DFT results

When Ni on In's site in bixbyite In2O3 (space group Ia-3) (S6-symmetric In site, charge -1, 2 unpaired electrons) is calculated with HSE06, the minimum principal value of the onsite force-constant tensor Φii of the nickel atom is 7.6 eV/Å², the intermediate principal on-site spring constant k_mid of nickel is 10.0 eV/Å² and the on-site spring constant k_max of nickel in the direction of greatest stiffness is 10.0 eV/Å².